formula	symmetry	functional	unit-cell parameter a [angstrom]	unit cell dimension b [angstrom]	c lattice constant [angstrom]	density [g/cm³]	mean NN distance [angstrom]	shortest center-to-vertex distance in the V coordination polyhedron [angstrom]
Mo1 Nb1 O8 V2	Cmmm	PBEsol	6.583	6.712	5.704	5.518	1.942	1.930